Calculated properties

* ordered Sc0.25In0.25Ga0.5N in P3m1, no. 156, pressure: 1.5 GPa: DFT-r2SCAN lattice parameter a 3.347 Å, length of lattice vector c 10.83 Å, mass per unit volume 5.616 g/cm^3, mean nearest-neighbor separation 1.999 Å, minimum distance from Ga to its nearest neighbors 1.934 Å, longest center-to-vertex distance in the Ga coordination polyhedron 2.019 Å
* GaSc2YN4 in Cmmm, no. 65: DFT-PBEsol formation enthalpy -1.5 eV per atom